DFT results

PBE predicts that BaMg2Sb2 [P-3m1] has a magnetic moment of 0.00 μB per atom.

r2SCAN+U predicts that CrMnNaO4 [Pnma, No. 62] has a volume of 9.7 Å³ per atom.

r²SCAN gives HfFe2P2 [Pnma] a magnetic moment of 0.00 μB per atom.

r²SCAN gives Rh4Co2Mn3Ge3 [P-3m1, No. 164] a volume of 13.1 Å³ per atom.